When TiS in P63/mmc is calculated with LDA (remark: without LO-TO splitting), the highest phonon wavenumber at q = 0 (without LO–TO splitting) is 373 1/cm.

When HfTa2NbN4 in Cmmm is calculated with PET-MAD-S 1.6 (machine-learned potential), the lowest Γ-point phonon frequency excluding acoustic modes (imaginary reported as negative) is -260.4 1/cm.